wurtzite GaN, In dopant on a Ga site next to a vacancy on the N sublattice, net spin 0 μB at charge +1 and 1 μB at charge 0 by r²SCAN (remark: one charge would lose its carrier to a band; such energies were too low in their lab check) -> vertical electron photoionization energy of the defect in charge state 0 0.62 eV, vertical emission energy for recombination of a valence band hole with the defect in charge state 0 1.75 eV
beta-Ga2O3, C dopant on an O site, on the O site with 3 Ga neighbours at a mean 1.87 Å, net spin 0 μB at charge 0 and 1 μB at charge -1 by HSE06 (remark: such values missed their lab check) -> structural relaxation energy of the q = 0 state from the atomic positions of the q = -1 state 1.70 eV
a-InGaZnO4 at a low density of 5.53 g/cm³, 24 Ga atoms, defect-free, quenched sample 7 by r²SCAN (remark: not checked against measurements; a learned potential made the glass) -> rms deviation of per-atom initial-state Ga 1s shifts from their mean 0.23 eV, initial-state min(EB) − ⟨EB⟩ for Ga 1s -0.51 eV, maximum initial-state Ga 1s binding-energy shift relative to the mean over these atoms 0.53 eV
aqueous conversion of [Mg(C2H4NO2)(H2O)4]⁺ (octahedral, singlet, ligand bound by 1 amine N and 1 carboxyl O) to [Mg(C2H4NO2)(H2O)5]⁺ (octahedral, singlet, ligand bound by 1 carboxyl O), balanced by liquid water; ligand, in any protonation state: glycinate by r²SCAN-D4/SMD//B3LYP-D4 with no outer waters (remark: not checked against measurements) -> standard-state Gibbs free energy change (25 °C) 12.8 kJ/mol
gaseous HOCO, name: hydroxyformyl radical by ωB97M-V without VV10//ωB97X-D3(BJ) -> electric dipole moment 1.96 D
amorphous carbon-doped silicon oxide (SiCOH) with a methyl/Si molar ratio of unity (represented by Si22C22O33H66), one CO2 molecule, at one cell's bottleneck, centred 1.13 Å from the nearest atom of the undisturbed glass, closest contact O to H 2.30 Å by r²SCAN on r²SCAN+rVV10 geometries (remark: not checked against measurements; the glass is a bond-switching model) -> Ea for permeation (highest transition state on the easiest route through the glass vs. the free gas) 0.71 eV, migration energy Em (deepest site to the peak of the lowest-barrier path across the glass) 0.77 eV
gas-phase abstraction Cu(iPr-amd) + CH3 → Cu(CH3CH(CH2)NC(CH3)NCH(CH3)CH3) + CH4, iPr-amd: N,N'-diisopropylacetamidinate by ωB97X-D3(BJ) -> ΔS‡ (298 K, 1 bar, doublet path, vs. separated reactants) -161.1 J/(mol K), change in zero-point energy on going from the free reactants to the doublet transition state -3.2 kJ/mol
amorphous SiO2 with 4.1 OH per nm², bis(ethylcyclopentadienyl)ruthenium adsorbed on a full inhibitor layer of HCOOH (bound by HCOOH + OH* → CHO2* + H2O; 4.1 per nm²), less one molecule per cell,, 1.45 nm² cell, gas at 10 Pa by transition-state theory on r²SCAN+rVV10 (remark: not checked against measurements; one patch of a glass that a learned potential made; the slab has a lower form; with estimated vibrations) -> log10 of the equilibrium site occupancy (fraction of sites) by the intact molecule at 250 °C, neglecting reactions -6.8
pristine Mo(110), reaction Ru(EtCp)(dmpd) → Ru(dmpd)* + EtCp* (Ru(EtCp)(dmpd) = (2,4-dimethylpentadienyl)(ethylcyclopentadienyl)ruthenium), 1.12 nm² cell by RPBE//r²SCAN+rVV10 (remark: r2SCAN+rVV10 missed its lab check on barriers; a higher saddle may lie on the way) -> TS energy relative to separated reactants 0.86 eV, largest local barrier along the path, from an on-path minimum 1.69 eV
amorphous oxide of In and Zn in the atomic ratio 1:2, Zn atom (neighbours O at 1.92, 1.94, 2.06 and 2.09 Å; H at 1.94 Å; nearest metal Zn at 2.71 Å; 1.94 Å from the defect) at interstitial H (charge 0; as H on metal; nearest metals Zn at 1.8 Å, Zn at 1.8 Å, Zn at 1.9 Å, Zn at 2.8 Å and In at 3.2 Å) by LAK on r²SCAN geometries (remark: a learned potential made the glass; this form is never the stable one in HSE06) -> s contribution to the local spin moment in the PAW sphere -0.004 electrons, p-electron spin moment of the atom within its PAW sphere -0.001 electrons, local d spin magnetization in the PAW sphere 0.024 electrons
V_O defect in amorphous In-Ga-Zn oxide, In/Ga/Zn = 1/4/1, 174-atom sample no. 8 by DD-PBE0 (remark: a learned potential made the glass; not checked against measurements) -> trap depth below EC of the (+2/0) level, with the energetically preferred site taken for each charge 0.56 eV
OH-terminated amorphous HfO2 (6.7 OH nm⁻²), (cyclopentadienyl)tris(dimethylamido)hafnium adsorbed on a full inhibitor layer of CF3COOH (bound by CF3COOH + OH* → C2O2F3* + H2O; 4.2 per nm²), 1.19 nm² cell by ωB97M-V//r²SCAN+rVV10 (remark: not checked against measurements; one patch of a glass that a learned potential made) -> molecular adsorption energy, E(surface + molecule) − E(surface) − E(molecule) -0.79 eV
a 3-layer stack of MoSi2N4 in AbBcBbA BaAcAaB AbBcBbA stacking, sites lettered from the bottom, anions in capitals by r²SCAN+rVV10 (remark: not checked against measurements) -> interlayer binding energy Eb per interface 29.36 meV Å⁻², change in electrostatic potential from the bottom vacuum to the top vacuum 0.0 mV, out-of-plane polarization P_2D (positive upward) 0.000 pC/m
F–Cr pair (neutral atoms, isolated), lowest electronic state found, relative to the separate atoms by scalar-relativistic MP2 (remark: not checked against measurements) -> interaction energy at a separation of 0.125 Å 10608.1 eV, interaction energy at a separation of 0.15 Å 7710.7 eV, interaction energy at a separation of 0.25 Å 2731.5 eV, interaction energy at a separation of 0.3 Å 1815.9 eV, interaction energy at a separation of 0.35 Å 1274.5 eV, interaction energy at a separation of 0.4 Å 916.2 eV
aluminum-doped SiGe (F-43m) with a dopant concentration of 7.3×10²⁰ atoms/cm³ (3.12% of the silicon replaced), ordered alloy, periodic array of neutral dopants, at the undoped r2SCAN lattice, site symmetry -43m by r²SCAN (remark: not checked against measurements) -> mean Al nearest-neighbour bond length 2.438 Å, deviation of the aluminum position from the ideal site 0.00 Å, mean undoped-host bond length at the substitution site 2.402 Å
wurtzite AlN in P63mc, interstitial Ga (Ga_i) diffusion, path: the lowest for long-range travel within one plane, charge +3 by PBEsol (remark: not checked against measurements) -> barrier height for migration 1.40 eV